Calculated properties

r2SCAN predicts that the point defect V_O^× in rhombohedral BiAlB2O6 (space group R-3, No. 148) has a change of the net moment by a vacancy of 0.00 μB.
r2SCAN gives orthorhombic W2TaScC4 (space group Pmmn, No. 59) a net moment of 0.00 μB per atom.
r2SCAN predicts that tetragonal SnAu4Pd5(100) surface (space group P4/m, No. 83) has a surface energy of 1.38 J/m².
r2SCAN gives interstitial H in GdAlO3 perovskite (space group Pnma) a binding energy of one added H atom of -3.39 eV, a volume that one added H atom takes up of 3.9 Å³ and a change of the cell's net moment with one H atom added of 1 μB.
r2SCAN+rVV10 gives hexagonal BeSr2SiH2 (space group P6_3/mmc, No. 194) an energy of formation of -0.48 eV per atom.
r2SCAN gives trigonal Sc3Cu4Bi2O6 (space group P-3m1, No. 164) a net moment of 0.00 μB per atom.
r2SCAN+rVV10 gives cubic AlInP2 (space group F-43m, No. 216) a density of 3.70 g/cm³, an energy above competing phases of 29 meV/atom and a cohesive energy of 3.88 eV/atom.
r2SCAN predicts that tetragonal NiBiO4 (space group I4_1md, No. 109) has a shear modulus of 52 GPa and a Young's modulus of 141 GPa.